compound & space group & functional & remark & mh* (harmonic average over directions) [m₀] \\
\hline
ScPO4 & P6222 & r2SCAN & doubtful & 2.534 \\
orthorhombic BrC7F4N & Pna21, orthorhombic & r2SCAN+D3(BJ)+SOC & - & 3.444 \\